Relaxed structures from a DFT study of C on Mg's site in MgZn3Se4 (P-43m)

They can include metastable forms and reference structures, such as a clean host or a free molecule. Learned potentials proposed many of the starting structures, and made any amorphous part.

A periodic cell (CMg11Se48Zn36), relaxed in r2SCAN:
96
Lattice="5.7376 11.4751 5.7376 5.7376 5.7376 -11.4751 -5.7376 11.4751 -5.7376" pbc="T T T"
Se 1.425 18.639 -15.741
Zn 0.348 14.088 -14.098
Se 1.547 15.782 -12.899
Se 4.227 24.508 -12.868
Mg -0.028 17.226 -11.487
Zn 2.86 20.091 -11.484
Mg 5.708 22.966 -11.501
Zn 2.926 14.323 -11.429
Se 5.526 27.686 -10.463
Se 4.284 10.004 -10.018
Se 1.465 12.939 -10.008
Se -1.458 15.75 -9.995
Se 4.295 15.759 -9.983
Se 1.456 18.685 -10.024
Se 4.277 21.486 -10.018
Zn 5.736 8.587 -8.616
Zn 2.891 11.465 -8.625
Zn 8.612 11.516 -8.56
Zn -0.009 14.33 -8.592
Zn 5.77 14.357 -8.579
Zn 2.852 17.221 -8.612
Zn 5.755 20.096 -8.608
Zn 2.869 22.949 -8.644
Se 4.237 7.134 -7.291
Se 1.483 10.001 -7.23
Se 7.2 10.01 -7.207
Se -1.481 12.936 -7.19
Se 4.277 12.951 -7.209
Se 1.457 15.749 -7.203
Se 7.215 15.813 -7.217
Se 4.243 18.711 -7.222
Se 1.466 21.505 -7.23
Se 7.222 21.485 -7.205
Se 4.287 24.439 -7.228
Mg 0.036 5.731 -5.765
Zn 2.891 8.579 -5.787
Mg 5.708 17.243 -5.759
Zn 8.71 20.035 -5.827
Zn 2.876 2.904 -5.728
Mg 0.017 11.467 -5.75
Mg 5.76 11.503 -5.739
Zn -2.909 14.327 -5.73
Zn 2.867 14.346 -5.748
Mg -0.021 17.206 -5.725
Zn 2.831 20.088 -5.739
Mg 5.731 22.924 -5.722
Zn 8.592 14.54 -5.636
C 9.611 15.899 -4.398
Se 1.486 7.205 -4.284
Se -1.46 10.008 -4.281
Se 4.277 10.002 -4.305
Se 1.467 12.951 -4.278
Se 7.232 12.996 -4.272
Se 4.266 15.755 -4.281
Se 1.44 18.691 -4.261
Se 7.207 18.711 -4.331
Se 4.228 21.485 -4.257
Se -1.502 15.749 -4.247
Zn 8.585 17.131 -3.053
Zn 2.863 5.736 -2.855
Zn 0.009 8.598 -2.881
Zn 5.73 8.608 -2.881
Zn -2.818 11.543 -2.894
Zn 2.871 11.463 -2.891
Zn 5.713 14.341 -2.868
Zn 0 14.36 -2.88
Zn 2.856 17.22 -2.889
Zn 5.748 20.084 -2.9
Zn -0.007 20.107 -2.831
Zn 2.812 22.97 -2.844
Se 1.467 4.267 -1.47
Se -1.456 7.196 -1.473
Se 4.272 7.215 -1.465
Se 1.478 10.002 -1.477
Se 4.256 12.941 -1.48
Se 7.24 15.739 -1.521
Se 1.462 15.763 -1.476
Se 4.296 18.668 -1.501
Se -1.438 12.961 -1.449
Se 1.421 21.502 -1.423
Zn 2.908 20.113 -0.079
Mg 0.027 5.741 0.017
Zn 2.892 8.634 0.018
Mg 0.037 11.479 0.016
Mg 5.737 11.484 -0.004
Zn 2.86 14.356 -0.008
Se 7.212 12.964 1.445
Se 4.308 15.729 1.441
Se 1.541 18.641 1.416
Se 1.488 7.226 1.483
Se 4.279 10.032 1.483
Se 1.494 12.959 1.483
Zn 2.969 11.583 2.933
Zn 5.697 14.291 2.919
Zn 2.919 17.156 2.861
Se 4.423 12.853 4.372

A periodic cell (CMg5Se24Zn18, charge -2), relaxed in r2SCAN with forces of up to 0.17 eV/Å left:
48
Lattice="-5.7376 -5.7376 5.7376 -5.7376 5.7376 5.7376 -5.7376 0 -11.4751" pbc="T T T"
Se -7.221 1.49 -7.387
Mg -5.696 0.067 -5.928
Zn -8.559 2.944 -5.941
Zn -8.525 -2.79 -5.805
Se -9.912 -4.204 -4.444
Se -7.045 -1.431 -4.361
Se -9.783 1.353 -4.411
Se -11.92 4.688 -3.979
Zn -11.378 -2.911 -3.024
Zn -8.46 -0.049 -2.921
Zn -11.103 2.679 -2.92
Zn -14.371 -0.038 -2.833
Zn -2.854 0.139 -2.792
Se -12.832 1.539 -1.59
Se -7.166 -4.2 -1.493
Se -9.949 -1.441 -1.537
Se -4.276 -1.411 -1.465
Se -7.146 1.508 -1.508
Se -9.81 4.288 -1.463
Se -15.79 -1.287 -1.337
Mg -11.428 0.047 -0.079
Zn -8.568 -2.79 -0.003
Mg -5.718 0.056 0.021
Zn -8.484 2.911 0.047
Se -9.999 -4.23 1.401
Se -12.896 -1.425 1.39
C -2.201 -1.291 1.425
Se -9.947 1.491 1.44
Se -4.44 1.719 1.447
Se -7.171 -1.427 1.518
Se -7.216 4.371 1.529
Zn -3.092 0.044 2.564
Zn -14.312 0.129 2.741
Zn -11.431 -2.803 2.798
Zn -8.536 0.1 2.92
Zn -11.397 2.912 2.852
Zn -5.807 -2.956 2.997
Zn -5.735 3.069 3.041
Se -9.998 -1.394 4.236
Se -4.286 -1.429 4.219
Se -7.172 -4.339 4.425
Se -7.236 1.607 4.39
Zn -8.573 -2.843 5.681
Mg -11.485 0.031 5.736
Mg -5.739 0.024 5.699
Zn -8.648 3.028 5.993
Se -7.194 -1.424 7.184
Se -10.064 1.451 7.255

A periodic cell (CMg5Se24Zn18, charge -2, net moment 2 μB), relaxed in r2SCAN with forces of up to 0.22 eV/Å left:
48
Lattice="-5.7376 -5.7376 5.7376 -5.7376 5.7376 5.7376 -5.7376 0 -11.4751" pbc="T T T"
Se -7.18 1.434 -7.351
Zn -8.541 2.908 -5.912
Zn -8.596 -2.801 -5.765
Mg -5.685 0.075 -5.818
Se -11.916 4.525 -4.463
Se -9.943 -4.24 -4.392
Se -12.906 -1.429 -4.289
Se -7.116 -1.422 -4.339
Se -9.838 1.443 -4.325
Zn -11.38 -2.91 -2.989
Zn -14.326 0.005 -2.882
Zn -8.503 -0.007 -2.895
Zn -11.219 2.867 -2.852
Zn -2.818 0.131 -2.806
Se -12.868 1.588 -1.561
Se -7.164 -4.202 -1.485
Se -9.969 -1.43 -1.514
Se -4.323 -1.393 -1.545
Se -7.146 1.524 -1.485
Se -15.693 -1.328 -1.423
Se -9.837 4.331 -1.412
Mg -11.455 0.068 -0.073
Zn -8.558 -2.771 -0.006
Mg -5.696 0.059 0.02
Zn -8.493 2.923 0.053
Se -9.97 -4.196 1.434
Se -12.898 -1.421 1.41
C -2.26 -1.346 1.374
Se -9.953 1.492 1.44
Se -7.161 -1.416 1.514
Se -4.334 1.619 1.472
Se -7.174 4.35 1.524
Zn -2.997 -0.077 2.684
Zn -11.428 -2.783 2.829
Zn -14.322 0.115 2.778
Zn -11.441 2.902 2.814
Zn -8.533 0.098 2.921
Zn -5.804 -2.944 2.993
Zn -5.669 3.018 2.987
Se -9.963 -1.41 4.263
Se -4.324 -1.421 4.284
Se -7.134 -4.359 4.411
Se -7.235 1.626 4.358
Zn -8.532 -2.884 5.694
Mg -11.463 0.032 5.735
Mg -5.743 0.091 5.744
Zn -8.742 3.057 5.864
Se -10.056 1.479 7.238

A periodic cell (CMg11Se48Zn36, charge +2), relaxed in r2SCAN:
96
Lattice="5.7376 11.4751 5.7376 5.7376 5.7376 -11.4751 -5.7376 11.4751 -5.7376" pbc="T T T"
Zn 0.121 14.404 -14.372
Se 1.47 15.781 -12.908
C 5.739 5.773 -11.468
Mg -0.008 11.5 -11.477
Zn 2.853 20.081 -11.482
Mg 5.735 22.937 -11.475
Zn 2.892 8.608 -11.358
Zn 2.889 14.367 -11.441
Mg 0.01 17.249 -11.431
Se 4.275 10.071 -10.006
Se 1.464 12.969 -10.005
Se -1.462 15.773 -9.992
Se 4.268 15.8 -9.999
Se 1.471 18.714 -9.981
Se 4.276 21.477 -10.012
Zn 2.899 5.901 -8.637
Zn 5.634 8.598 -8.639
Zn -0.046 8.687 -8.557
Zn 2.865 11.535 -8.576
Zn -2.902 11.629 -8.586
Zn 0.039 14.404 -8.606
Zn 5.707 14.364 -8.621
Zn 8.626 17.15 -8.584
Zn 2.867 17.251 -8.573
Zn 5.747 20.099 -8.579
Zn 2.907 23.002 -8.635
Se 7.188 9.953 -7.277
Se 4.32 24.51 -7.272
Se 4.276 7.236 -7.165
Se 1.486 10.037 -7.201
Se -1.43 12.97 -7.207
Se 4.277 12.984 -7.183
Se 1.46 15.805 -7.164
Se 7.171 15.791 -7.204
Se 4.248 18.738 -7.172
Se 7.263 21.45 -7.163
Se 1.498 21.548 -7.223
Zn 8.634 14.402 -5.858
Zn 2.915 2.952 -5.786
Mg 5.799 11.513 -5.765
Zn -2.899 14.338 -5.85
Mg 0 5.76 -5.746
Zn 2.87 8.669 -5.699
Mg 0.044 11.514 -5.733
Zn 2.874 14.399 -5.721
Mg -0.028 17.251 -5.676
Mg 5.696 17.253 -5.726
Zn 2.844 20.142 -5.711
Zn -2.892 8.667 -5.619
Se -4.539 12.699 -4.542
Se 10.285 16.054 -4.548
Se 1.472 7.232 -4.276
Se -1.429 10.043 -4.27
Se 4.312 10.067 -4.277
Se 1.492 12.976 -4.267
Se 7.288 13.046 -4.305
Se -1.539 15.688 -4.29
Se 4.25 15.809 -4.238
Se 7.146 18.735 -4.248
Se 1.43 18.785 -4.185
Se 4.197 21.563 -4.205
Zn 2.902 5.798 -2.876
Zn 5.755 8.662 -2.862
Zn -2.879 11.402 -2.883
Zn 2.901 11.513 -2.872
Zn -0.006 14.344 -2.884
Zn 5.764 14.407 -2.892
Zn 0.113 2.869 -2.849
Zn -2.83 5.733 -2.829
Zn 0.037 8.629 -2.849
Zn 2.839 17.265 -2.83
Zn -0.111 20.153 -2.83
Se 1.469 4.334 -1.469
Se 4.292 7.246 -1.462
Se -1.466 7.253 -1.468
Se 1.477 10.063 -1.47
Se -1.522 12.945 -1.522
Se 4.301 13.001 -1.492
Se 1.462 15.74 -1.459
Se 7.274 15.83 -1.546
Se -1.476 18.663 -1.479
Se 4.205 18.77 -1.417
Se 1.192 21.792 -1.189
Mg 0.005 5.805 0.003
Zn 2.856 8.627 -0.029
Mg 0.007 11.529 0.007
Mg 5.744 11.515 -0.041
Zn 2.894 14.36 0.009
Se 4.271 10.054 1.438
Se 7.226 12.996 1.406
Se 1.474 7.255 1.473
Se 1.532 12.961 1.533
Se 4.309 15.713 1.523
Se 1.479 18.662 1.475
Zn 2.837 5.729 2.834
Se 4.548 12.708 4.548

A periodic cell (CMg11Se48Zn36, charge -2), relaxed in r2SCAN:
96
Lattice="5.7376 11.4751 5.7376 5.7376 5.7376 -11.4751 -5.7376 11.4751 -5.7376" pbc="T T T"
Se -0.481 16.139 -15.434
Zn 0.31 14.125 -14.353
Zn 2.907 23.007 -14.256
Se 1.601 15.703 -12.9
Se 4.231 24.513 -12.824
Mg -0.046 17.192 -11.637
Zn 2.854 20.07 -11.498
Mg 5.712 22.946 -11.489
Zn 2.951 14.304 -11.444
Se -1.457 15.757 -10.057
Se 1.415 18.646 -10.077
Se 4.279 9.994 -10.019
Se 1.476 12.932 -10.018
Se 4.297 15.743 -9.983
Se 7.207 18.662 -9.979
Se 4.252 21.464 -10.015
Zn 5.782 8.501 -8.693
Zn 2.873 11.446 -8.627
Zn -0.011 14.343 -8.634
Zn 5.776 14.355 -8.574
Zn 2.84 17.222 -8.645
Zn 5.732 20.073 -8.607
Zn 2.853 22.94 -8.615
Zn 8.674 17.273 -8.501
Se 4.169 7.155 -7.348
Se 4.305 24.441 -7.278
Se 1.445 10.024 -7.211
Se 7.194 9.987 -7.23
Se 4.264 12.933 -7.221
Se -1.469 12.977 -7.219
Se 1.465 15.746 -7.221
Se 7.201 15.754 -7.192
Se 4.215 18.691 -7.223
Se 1.444 21.471 -7.218
Se 7.207 21.481 -7.217
Se 10.121 18.547 -7.047
Zn 2.876 8.551 -5.83
Mg 5.709 11.425 -5.761
Mg -0.029 11.492 -5.751
Zn 2.867 14.332 -5.751
Mg 5.707 17.22 -5.766
Zn 8.681 20.037 -5.822
Mg 5.722 22.954 -5.757
Zn -2.855 14.354 -5.665
Mg 0.021 17.235 -5.732
Zn 2.837 20.091 -5.712
Zn 8.57 14.462 -5.498
Se -4.263 12.918 -4.375
Se 7.051 18.851 -4.365
Se 1.47 7.201 -4.29
Se -1.469 9.999 -4.284
Se 4.229 9.966 -4.3
Se 1.462 12.939 -4.273
Se 4.259 15.728 -4.27
C 9.247 15.852 -4.282
Se 4.199 21.552 -4.277
Se 7.119 12.879 -4.243
Se -1.435 15.807 -4.231
Se 1.439 18.711 -4.228
Zn 8.352 17.205 -3.15
Zn 2.861 5.717 -2.887
Zn -0.006 8.602 -2.893
Zn 5.732 8.592 -2.904
Zn 2.857 11.449 -2.879
Zn -2.89 11.546 -2.941
Zn 0.005 14.358 -2.862
Zn 2.866 17.226 -2.879
Zn 5.657 20.16 -2.885
Zn 5.7 14.306 -2.825
Zn 2.765 22.924 -2.778
Zn 0.038 20.174 -2.726
Se 1.496 4.248 -1.477
Se -1.421 7.165 -1.468
Se 4.27 7.198 -1.481
Se 1.469 9.982 -1.463
Se -1.447 12.941 -1.464
Se 1.479 15.742 -1.462
Se 7.156 15.738 -1.475
Se 4.277 18.687 -1.482
Se 4.228 12.902 -1.446
Se 1.361 21.611 -1.32
Zn 2.828 20.152 -0.097
Mg 0.048 5.701 0.012
Zn 2.904 8.612 0.029
Mg 0.015 11.468 0.004
Mg 5.731 11.46 0.03
Zn 2.848 14.328 0.03
Zn 8.601 14.352 -0.038
Mg 5.716 17.202 0.008
Se 1.639 18.523 1.384
Se 1.489 7.204 1.486
Se 4.272 10.004 1.508
Se 7.215 12.948 1.456
Se 4.334 15.656 1.478
Zn 2.957 17.112 2.868
Zn 5.703 14.218 2.977

A periodic cell (CMg11Se48Zn36, charge -1, net moment 1 μB), relaxed in r2SCAN:
96
Lattice="5.7376 11.4751 5.7376 5.7376 5.7376 -11.4751 -5.7376 11.4751 -5.7376" pbc="T T T"
Zn 2.887 22.991 -14.293
Zn 0.315 14.118 -14.135
Se 1.563 15.771 -12.895
Se 4.219 24.518 -12.869
Mg -0.035 17.222 -11.521
Zn 2.855 20.095 -11.494
Mg 5.7 22.983 -11.49
Zn 2.929 14.317 -11.442
Se 5.376 27.42 -10.232
Se 4.272 9.994 -10.022
Se 1.469 12.937 -10.014
Se -1.47 15.752 -10.017
Se 4.28 15.758 -9.995
Se 1.444 18.685 -10.034
Se 7.197 18.684 -10.001
Se 4.259 21.489 -10.016
Zn 5.778 8.536 -8.685
Zn 2.877 11.449 -8.624
Zn -0.009 14.336 -8.611
Zn 5.739 14.338 -8.603
Zn 2.847 17.226 -8.622
Zn 5.73 20.088 -8.617
Zn 2.855 22.951 -8.629
Se 4.226 7.125 -7.327
Se 1.455 10.001 -7.224
Se 7.19 9.998 -7.226
Se 4.256 12.942 -7.213
Se -1.47 12.958 -7.209
Se 1.46 15.752 -7.213
Se 7.163 15.788 -7.24
Se 4.229 18.705 -7.223
Se 1.448 21.497 -7.222
Se 7.204 21.472 -7.21
Se 4.276 24.436 -7.227
Se 10.12 18.555 -7.082
Zn 2.877 8.544 -5.826
Mg -0.01 11.478 -5.752
Mg 5.725 11.458 -5.756
Mg 5.698 17.234 -5.759
Zn 8.682 20.02 -5.819
Zn 2.843 2.884 -5.724
Zn -2.899 14.327 -5.698
Zn 2.854 14.342 -5.744
Mg -0.008 17.223 -5.733
Zn 2.827 20.087 -5.732
Mg 5.73 22.932 -5.736
Zn 8.51 14.502 -5.626
Se -4.309 12.891 -4.361
Se 1.472 7.204 -4.289
Se -1.476 10.009 -4.285
Se 4.244 9.977 -4.311
Se 1.455 12.948 -4.271
Se 7.163 12.936 -4.261
Se 4.252 15.746 -4.276
Se -1.473 15.776 -4.251
C 9.375 15.803 -4.33
Se 1.438 18.698 -4.25
Se 7.157 18.727 -4.323
Se 4.237 21.488 -4.28
Zn 8.502 17.107 -3.049
Zn 2.852 5.731 -2.864
Zn -0.009 8.607 -2.893
Zn 5.718 8.609 -2.885
Zn 2.86 11.456 -2.89
Zn -2.868 11.569 -2.949
Zn 5.692 14.322 -2.854
Zn -0.008 14.366 -2.871
Zn 2.851 17.224 -2.881
Zn 5.713 20.09 -2.896
Zn 0.031 20.151 -2.781
Zn 2.821 22.938 -2.835
Se 1.473 4.257 -1.476
Se -1.451 7.185 -1.476
Se 4.259 7.215 -1.469
Se 1.467 9.996 -1.477
Se 4.23 12.924 -1.464
Se -1.455 12.957 -1.461
Se 7.173 15.721 -1.478
Se 1.455 15.765 -1.462
Se 4.278 18.669 -1.487
Se 1.424 21.572 -1.41
Zn 2.867 20.145 -0.103
Mg 0.02 5.716 0.008
Zn 2.884 8.634 0.027
Mg 0.012 11.477 -0.006
Mg 5.724 11.479 0.015
Zn 2.84 14.348 0.008
Mg 5.728 17.201 0.003
Se 1.565 18.614 1.431
Se 1.477 7.21 1.475
Se 4.27 10.024 1.495
Se 7.204 12.948 1.462
Se 4.302 15.69 1.466
Zn 2.932 11.562 2.933
Zn 2.918 17.136 2.868
Zn 5.687 14.25 2.959

A periodic cell (CMg5Se24Zn18), relaxed in r2SCAN with forces of up to 0.13 eV/Å left:
48
Lattice="-5.7376 -5.7376 5.7376 -5.7376 5.7376 5.7376 -5.7376 0 -11.4751" pbc="T T T"
Zn -8.486 0.118 -8.655
Se -9.886 -1.393 -7.247
Se -7.224 1.61 -7.175
Mg -5.715 0.128 -5.678
Zn -8.641 -2.858 -5.646
Zn -8.66 2.963 -5.642
Se -10.087 -4.292 -4.357
Se -7.186 -1.423 -4.265
Se -10.004 1.463 -4.268
Se -12.966 -1.399 -4.157
Zn -11.382 2.983 -2.956
Zn -11.365 -2.863 -2.892
Zn -5.747 -2.866 -2.891
Zn -8.572 -0.004 -2.822
Zn -14.393 0.097 -2.777
Zn -2.367 -0.471 -2.364
Se -7.196 -4.238 -1.464
Se -7.202 1.52 -1.463
Se -12.93 1.618 -1.526
Se -10.028 4.375 -1.485
Se -9.969 -1.456 -1.424
Se -4.317 -1.501 -1.4
Mg -11.491 0.06 -0.058
Mg -5.782 0.014 0.033
Zn -8.664 2.905 -0.034
Zn -8.63 -2.915 0.083
Se -1.321 -1.247 1.105
Se -7.153 4.234 1.415
Se -12.93 -1.396 1.475
Se -9.999 1.475 1.464
Se -4.264 1.478 1.489
Se -9.891 -4.336 1.587
Se -7.167 -1.517 1.553
Zn -11.411 -2.894 2.801
Zn -14.38 0.136 2.813
Zn -5.591 -2.859 2.91
Zn -8.599 -0.011 2.873
Zn -5.735 2.86 2.869
Se -9.935 -1.518 4.291
Se -7.202 1.46 4.269
Se -4.626 4.482 4.417
Se -6.894 -4.342 4.574
C -6.553 5.123 4.914
Mg -11.452 -0.002 5.685
Mg -5.736 -0.017 5.729
Zn -8.6 2.856 5.743
Zn -8.568 -2.845 5.871
Se -9.992 1.463 7.196

A periodic cell (CMg11Se48Zn36, charge +1, net moment 1 μB), relaxed in r2SCAN:
96
Lattice="5.7376 11.4751 5.7376 5.7376 5.7376 -11.4751 -5.7376 11.4751 -5.7376" pbc="T T T"
Se 1.088 18.532 -15.915
Zn 0.149 14.397 -14.423
Se 4.267 12.979 -12.944
Se 1.457 15.771 -12.916
Mg 5.726 11.531 -11.454
Zn -2.826 14.374 -11.486
Mg -0.028 17.247 -11.463
Zn 2.858 20.07 -11.488
Zn 2.854 8.646 -11.399
Zn 2.88 14.363 -11.447
C 5.382 6.122 -11.12
Se 4.24 10.078 -9.99
Se 1.441 12.97 -10.016
Se -1.483 15.777 -9.993
Se 4.27 15.785 -10.014
Se 1.456 18.706 -10.01
Se 4.294 21.462 -10.035
Zn 2.851 5.859 -8.609
Zn 5.63 8.661 -8.581
Zn 2.833 11.539 -8.571
Zn -0.038 14.346 -8.605
Zn 5.72 14.359 -8.637
Zn 2.836 17.224 -8.61
Zn 5.755 20.061 -8.625
Zn 2.938 22.983 -8.641
Se 4.331 24.523 -7.303
Se 4.235 7.257 -7.163
Se 1.445 10.032 -7.212
Se 7.202 9.992 -7.242
Se -1.506 12.902 -7.242
Se 4.285 12.972 -7.205
Se 1.445 15.748 -7.215
Se 7.187 15.772 -7.221
Se 4.266 18.683 -7.24
Se 1.517 21.529 -7.235
Se 7.243 21.456 -7.222
Se 10.196 18.535 -6.844
Zn -2.936 14.293 -5.866
Zn 8.684 14.399 -5.908
Zn 2.863 14.36 -5.758
Zn 2.872 20.07 -5.764
Mg 5.749 22.979 -5.798
Mg 0.02 5.694 -5.712
Zn 2.848 8.682 -5.703
Mg -0.01 11.501 -5.732
Mg 5.809 11.534 -5.745
Mg -0.06 17.168 -5.732
Mg 5.709 17.23 -5.746
Se 10.19 16.14 -4.462
Se 1.455 7.241 -4.268
Se -1.481 9.995 -4.307
Se 4.309 10.068 -4.279
Se 1.479 12.959 -4.279
Se 7.345 13.044 -4.321
Se -1.563 15.653 -4.295
Se 4.277 15.74 -4.283
Se 1.476 18.64 -4.317
Se 7.163 18.71 -4.278
Se 4.291 21.48 -4.33
Zn -2.836 5.748 -2.863
Zn 2.886 5.819 -2.873
Zn 0.008 8.651 -2.853
Zn 5.756 8.659 -2.866
Zn -2.888 11.374 -2.904
Zn 2.902 11.513 -2.876
Zn -0.005 14.336 -2.888
Zn 5.793 14.373 -2.908
Zn 2.871 17.203 -2.888
Zn 0.148 20.104 -2.86
Zn 5.698 20.095 -2.863
Zn 2.84 22.817 -2.863
Zn 0.157 2.841 -2.845
Se 1.465 4.339 -1.461
Se 4.286 7.252 -1.46
Se 1.484 10.053 -1.469
Se -1.532 12.93 -1.54
Se 4.322 12.979 -1.498
Se 1.472 15.721 -1.477
Se 7.265 15.772 -1.514
Se 4.29 18.633 -1.471
Se -1.413 18.68 -1.529
Se 1.419 21.535 -1.418
Zn 2.86 20.111 -0.12
Zn 2.887 8.662 0.002
Mg 0.009 11.525 -0.007
Mg 5.768 11.501 -0.024
Zn 2.898 14.338 -0.013
Mg 0.01 17.207 -0.019
Se 7.266 12.928 1.448
Se 1.514 18.675 1.415
Se 1.491 7.245 1.465
Se 4.348 10.007 1.47
Se 1.565 12.923 1.518
Se 4.306 15.668 1.542
Zn 2.865 5.74 2.843
Zn 2.936 11.368 2.884

A periodic cell (CMg5Se24Zn18, charge +1, net moment 1 μB), relaxed in r2SCAN with forces of up to 0.12 eV/Å left:
48
Lattice="-5.7376 -5.7376 5.7376 -5.7376 5.7376 5.7376 -5.7376 0 -11.4751" pbc="T T T"
Se -7.215 1.506 -7.198
Zn -8.624 -2.918 -5.853
Mg -5.74 -0.002 -5.721
Zn -8.627 2.936 -5.732
Se -10.203 -4.46 -4.526
Se -7.235 -1.547 -4.327
Se -9.978 1.463 -4.312
Zn -11.387 2.943 -2.975
Zn -11.511 -2.931 -2.943
Zn -2.789 -0.058 -2.862
Zn -8.58 -0.044 -2.907
Zn -5.699 2.832 -2.901
Se -9.989 -1.555 -1.559
Se -12.886 1.526 -1.582
Se -4.271 -1.462 -1.513
Se -7.187 1.439 -1.506
Se -9.997 4.297 -1.497
Zn -8.573 -2.916 -0.05
Mg -11.422 0.001 -0.11
Mg -5.733 -0.015 0.015
Zn -8.563 2.875 -0.048
Se -1.243 -1.219 1.219
Se -12.882 -1.457 1.408
Se -9.95 1.444 1.406
Se -7.144 4.3 1.408
Se -9.932 -4.303 1.481
Se -7.163 -1.567 1.475
Se -4.272 1.517 1.479
Zn -14.362 -0.061 2.763
Zn -8.568 -0.044 2.815
Zn -2.799 0.083 2.796
Zn -11.45 2.824 2.799
Zn -5.636 -2.937 2.862
Zn -5.74 2.944 2.889
Se -9.919 -1.542 4.234
Se -4.202 -1.444 4.175
Se -12.957 1.428 4.16
Se -7.168 1.46 4.22
Se -6.966 -4.464 4.458
Mg -11.408 0.006 5.634
Zn -8.52 2.939 5.619
C -5.73 -5.71 5.711
Mg -5.71 -0.014 5.697
Zn -8.537 -2.912 5.762
Se -9.924 1.515 7.107
Se -7.211 -1.452 7.211
Zn -8.625 0.061 8.594
Se -10.145 -1.26 10.144

A periodic cell (CMg5Se24Zn18, charge +1, net moment 1 μB), relaxed in r2SCAN:
48
Lattice="-5.7376 -5.7376 5.7376 -5.7376 5.7376 5.7376 -5.7376 0 -11.4751" pbc="T T T"
Se -7.242 1.475 -7.165
Se -10.166 4.482 -6.865
Zn -8.633 -2.923 -5.897
Mg -11.455 -0.054 -5.753
Mg -5.784 -0.053 -5.701
Zn -8.606 2.885 -5.651
C -11.125 5.423 -5.421
Se -10.184 -4.611 -4.471
Se -12.565 4.475 -4.477
Se -7.291 -1.59 -4.305
Se -9.987 1.413 -4.283
Zn -11.614 -2.922 -2.929
Zn -8.595 -0.062 -2.871
Zn -11.342 2.892 -2.91
Zn -5.723 2.856 -2.871
Zn -2.81 0.114 -2.841
Se -10.043 -1.576 -1.58
Se -7.235 -4.285 -1.515
Se -4.266 -1.414 -1.512
Se -12.874 1.501 -1.541
Se -7.213 1.453 -1.488
Se -9.991 4.272 -1.436
Mg -11.43 -0.032 -0.065
Zn -8.643 -2.906 -0.031
Mg -5.726 0.03 0.017
Zn -8.571 2.859 0.017
Se -10.032 -4.289 1.449
Se -7.242 -1.469 1.408
Se -10.009 1.466 1.436
Se -12.902 -1.457 1.454
Se -4.282 1.578 1.485
Se -7.192 4.336 1.463
Zn -8.632 -0.024 2.818
Zn -2.859 0.125 2.821
Zn -5.847 -2.882 2.854
Zn -14.328 -0.078 2.866
Zn -11.471 2.849 2.854
Zn -5.845 2.924 2.9
Se -4.235 -1.468 4.144
Se -10.02 -1.45 4.246
Se -7.121 -4.301 4.327
Se -7.191 1.422 4.254
Zn -8.575 -2.886 5.622
Zn -8.559 2.923 5.575
Mg -11.439 0.053 5.719
Se -7.292 -1.455 7.212
Se -9.956 1.599 7.16
Zn -8.625 0.133 8.587

A periodic cell (CMg5Se24Zn18, charge +2), relaxed in HSE06:
48
Lattice="-5.7376 -5.7376 5.7376 -5.7376 5.7376 5.7376 -5.7376 0 -11.4751" pbc="T T T"
Zn -8.566 0.149 -8.635
Se -7.267 1.54 -7.128
Zn -8.63 -2.901 -5.859
Mg -5.789 0.009 -5.66
Zn -8.654 2.942 -5.608
Se -10.292 -4.523 -4.561
Se -7.284 -1.56 -4.294
Se -10.009 1.44 -4.272
Se -12.998 -1.423 -4.204
Zn -11.578 -2.906 -2.885
Zn -8.601 -0.049 -2.854
Zn -11.35 2.95 -2.93
Zn -2.85 -0.101 -2.837
Zn -5.721 2.824 -2.839
Se -12.878 1.547 -1.554
Se -7.25 -4.315 -1.544
Se -10.009 -1.58 -1.528
Se -4.335 -1.448 -1.461
Se -7.22 1.437 -1.459
Se -10.032 4.318 -1.428
Se -16.024 -1.136 -1.18
Mg -11.426 -0.005 -0.085
Zn -8.605 -2.945 -0.003
Zn -8.605 2.856 -0.003
Mg -5.786 -0.005 0.081
Se -1.182 -1.133 1.172
Se -7.18 4.316 1.424
Se -9.959 -4.316 1.538
Se -7.201 -1.583 1.525
Se -12.877 -1.449 1.455
Se -9.989 1.437 1.453
Se -4.332 1.548 1.546
Zn -14.358 -0.103 2.833
Zn -8.609 -0.049 2.848
Zn -11.489 2.824 2.831
Zn -5.627 -2.904 2.878
Zn -5.855 2.954 2.926
Se -4.211 -1.42 4.196
Se -9.931 -1.556 4.287
Se -7.198 1.441 4.264
Se -6.919 -4.522 4.556
Zn -8.558 2.939 5.596
C -5.738 -5.694 5.736
Mg -11.424 0.009 5.658
Mg -5.736 -0.024 5.735
Zn -8.582 -2.899 5.849
Se -9.94 1.54 7.12
Zn -8.64 0.145 8.623

A periodic cell (CMg5Se24Zn18, charge +1, net moment 1 μB), relaxed in HSE06 with forces of up to 0.16 eV/Å left:
48
Lattice="-5.7376 -5.7376 5.7376 -5.7376 5.7376 5.7376 -5.7376 0 -11.4751" pbc="T T T"
Se -7.18 1.456 -7.159
Zn -8.655 -2.917 -5.902
Zn -8.643 2.95 -5.84
Mg -5.765 -0.031 -5.646
Se -10.362 -4.462 -4.486
Se -7.316 -1.577 -4.307
Se -9.968 1.493 -4.321
Zn -11.554 -2.881 -2.879
Zn -8.631 -0.021 -2.885
Zn -11.356 2.94 -2.945
Zn -5.737 2.86 -2.857
Zn -2.837 -0.124 -2.83
Se -7.282 -4.315 -1.56
Se -12.914 1.528 -1.611
Se -10.018 -1.528 -1.501
Se -4.346 -1.482 -1.484
Se -7.218 1.435 -1.474
Se -10.02 4.285 -1.426
Mg -11.477 0.025 -0.085
Zn -8.626 -2.931 -0.007
Mg -5.8 -0.047 0.048
Zn -8.57 2.86 0.012
Se -1.26 -1.079 1.234
Se -12.913 -1.476 1.409
Se -9.989 1.436 1.439
Se -4.307 1.464 1.449
Se -9.96 -4.315 1.55
Se -7.205 -1.598 1.535
Se -7.144 4.293 1.452
Zn -14.383 -0.134 2.805
Zn -2.834 0.122 2.835
Zn -11.512 2.806 2.809
Zn -5.603 -2.923 2.883
Zn -8.591 -0.023 2.863
Zn -5.637 2.958 2.903
Se -4.235 -1.403 4.203
Se -7.163 1.492 4.211
Se -9.97 -1.499 4.279
Se -7.01 -4.454 4.604
Zn -8.559 2.923 5.587
Mg -11.451 0.045 5.682
Mg -5.725 0.038 5.709
Zn -8.606 -2.868 5.808
C -6.047 -5.397 6.023
Se -9.904 1.512 7.138
Se -7.177 -1.441 7.17
Zn -8.629 -0.049 8.599
Se -10.059 -1.335 10.057
